Calculated properties

Compound & Space group & Case & experimental value & Method & ΔH_f [eV per atom] \\
\hline
Li₆VCl₈ & Fm-3m & - & - & r2SCAN+U & -1.97 \\
LaRhGe₃ & I4mm & - & - & DFT-r2SCAN & -0.80 \\
RaSrSF₂ & P4/nmm & - & - & r2SCAN+rVV10 & -3.40 \\
MgFeGa₂ & Pnma & - & - & DFT-r2SCAN & -0.05 \\
K2ThO3 & C2/m & - & - & DFT-PBE & -2.59 \\
uranium monosilicide (USi) & Pnma & - & formation enthalpy = -80.3 kJ/mol (orthorhombic) & DFT-r2SCAN & -0.36 \\
spinel dilithium tetrachlorozincate & - & - & - & DFT-r2SCAN & -1.78 \\
Cs₅MnS₃I & P1 & - & - & DFT-PBE & -1.04 \\
lead difluoride (PbF₂) & P-62m & - & PbF2 (orthorhombic, Pnma): formation enthalpy = -677 kJ/mol (298 K) & DFT-r2SCAN & -2.54 \\
KFe₂O₄ & C2/m & - & - & r2SCAN+U & -1.58 \\
RhPtB & Fdd2 & - & - & DFT-r2SCAN & -0.34 \\
K2LiGaAs2 & Pmmn & - & - & r2SCAN+rVV10 & -0.64 \\
cotunnite-type MnF2 & Pnma & - & MnF2 (P42/mnm): formation enthalpy = -189 kcal/mol (single crystal, 298 K) & r2SCAN+U+rVV10 & -2.91 \\
NaGaTe₂ & I4/mcm & - & - & HSEsol & -0.70 \\
Li₅Ir₂Ga₂ & P-3m1 & - & - & DFT-r2SCAN & -0.35 \\
BiCuSCl₂ & Cmcm & - & - & HSEsol & -0.71 \\
CoNiAs & P4/nmm & no spin & - & DFT-r2SCAN & -0.10 \\
Li₇Cu₂Ga & Imma & no spin & - & DFT-r2SCAN & -0.05 \\
Lu2VMoO7 & Imma & - & - & r2SCAN+U & -3.04 \\
SrCrSiO4 & C2/c & - & - & DFT-r2SCAN & -2.83 \\
Sr₃Cu₂H₉ & P-3m1 & - & - & DFT-r2SCAN & -0.40 \\
Ba2SmIrO6 & Fm-3m & - & - & DFT-PBE & -2.31 \\
CNSI & P2₁ & - & - & r2SCAN+D4 & 0.44 \\
Fe₃TiO₆ & P-1 & - & - & r2SCAN+U & -2.12 \\